DFT results

crystal & symmetry & system & functional & surface energy [J/m²] \\
\hline
BaMg5Ag2 & No. 71 & (103)-oriented surface, terminated by Ag over BaMg5 & DFT-r2SCAN & 0.61 \\
Sc2TeSe2 & No. 71 & (011)-oriented surface, terminated by Se over Sc & r2SCAN+rVV10 & 0.46 \\